Task: estimate the LAK on r2SCAN geometries result for a Ga atom (bonded to 4 O; 3.60 Å from the defect) at an O vacancy holding one H (charge -1; as H on metal; the missing O was bonded to 1 Ga and 3 Zn; nearest metals Zn at 1.8 Å, Zn at 1.9 Å, Zn at 2.0 Å, Ga at 3.0 Å and In at 3.3 Å) in InGaZnO$_4$ with an amorphous structure (remark: such values missed their lab check; a learned potential made the glass; it may ionize in a larger cell; metals trap two of the electrons, and in HSE06 such forms are almost never as stable as charge +1).
Answer: ⁷¹Ga quadrupolar coupling constant C_Q 18.6 MHz

Task: estimate the r2SCAN with semicore states result for a Ga atom (bonded to 5 O at 1.87 to 2.01 Å) (the higher in coupling of 2 such) in Ga$_2$O$_3$ with an amorphous structure (defect-free, quenched sample 2) (remark: such values missed their lab check; a learned potential made the glass).
Answer: ⁷¹Ga quadrupolar coupling constant C_Q 24.8 MHz

Task: estimate the DFT (r2SCAN) result for a Ga atom (bonded to 5 O; 3.86 Å from the defect) at an O vacancy (charge +2; the missing O was bonded to 1 In, 1 Ga and 1 Zn; nearest metals Zn at 2.4 Å, In at 2.5 Å, Ga at 2.8 Å, Zn at 3.1 Å and Zn at 3.3 Å) in amorphous In-Ga-Zn oxide (In:Ga:Zn = 1:3:2) (remark: such values missed their lab check; a learned potential made the glass).
Answer: ⁷¹Ga quadrupolar coupling constant C_Q 30.1 MHz and quadrupolar asymmetry parameter η$_Q$ 0.64

Q: What does LAK on r2SCAN geometries give for a Ga atom (bonded to 6 O; 2.82 Å from the defect) at interstitial H (charge +1; as a hydroxyl; nearest metals Ga at 2.3 Å, Ga at 2.4 Å, Ga at 2.5 Å, Ga at 2.8 Å and Ga at 3.4 Å) in a-InGaO (In:Ga = 1:5) (remark: such values missed their lab check; a learned potential made the glass; includes a lasting rearrangement of the glass)?
A: The ⁷¹Ga quadrupolar coupling constant C_Q is 15.0 MHz.